According to r2SCAN+U, Bi4W2TeO15 (C2/c, no. 15) has a calculated least direct gap of 2.41 eV.